Simulation summary

W2TiSiC4 [P3m1] by PET-MAD-S 1.6 (machine-learned potential) -> bulk modulus 204 GPa
Ta3N5 [Cmcm], +3% uniaxial deformation along [100] by r²SCAN -> mean electron mass 0.45 m_e